Simulation summary

At the HSE06 level, Cd2Zn2Y2Mg (No. 12) shows a density of states within about 0.4 eV of the Fermi level of 0.481 states/eV per atom, a shear modulus (Hill average) of 27.19 GPa, a Young's modulus (Hill average) of 70.75 GPa, a highest zone-centre vibration of the computed cell of 266.1 cm⁻¹, a Poisson's ratio (Hill average) of 0.301 and a longitudinal speed of sound in a polycrystal of 4.030 km/s.
At the rev-vdW-DF2 level, Sr replacing Ba (Sr_Ba) in BiAg2BaAs (No. 129) (1 out of 8) shows a density of states within about 0.4 eV of the Fermi level of 0.268 states/eV per atom.
At the HSE03 level, Pt substituting for Pd in PdCuZn2 (P4/mmm) (1 in 8) shows a density of states within about 0.4 eV of the Fermi level of 0.289 states/eV per atom.
At the PBEsol level, Al substituting for Co in MnFe2Co2Ni7 (P4/mmm) (1 in 8) shows a density of states within about 0.4 eV of the Fermi level of 0.921 states/eV per atom, a spin polarisation near the Fermi level of -20.93 %, a net spin moment of the cell of 60.83 μB and a largest spin moment on one atom of 3.129 μB.
According to PBEsol, Mg replacing Ga (Mg_Ga) in GaCoMn2 (No. 216) (1 out of 8) (remark: doubtful) has a density of states within about 0.4 eV of the Fermi level of 0.565 states/eV per atom, a spin polarisation near the Fermi level of 58.93 %, a net spin moment of the cell of 15.28 μB and a largest spin moment on one atom of 2.622 μB.
At the PBEsol level, Sn replacing Al (Sn_Al) (next to 7 Ag and 5 Al) in Al7Ag5 (No. 10) (1 out of 14) shows a density of states within about 0.4 eV of the Fermi level of 0.324 states/eV per atom.
According to HSE06, Al replacing Sn (Al_Sn) in Sn3La4 (No. 220) (1 out of 12) has a density of states within about 0.4 eV of the Fermi level of 0.423 states/eV per atom.
At the r2SCAN+rVV10 level, Cu replacing Cr (Cu_Cr) in MoSi2-type AlCr2 (1 out of 18) shows a density of states within about 0.4 eV of the Fermi level of 0.663 states/eV per atom.